DFT results

According to HSE06, monoclinic C$_{9}$H$_{9}$F$_{3}$N$_{2}$O$_{3}$S (No. 4) has a computed energy gap of 4.56 eV.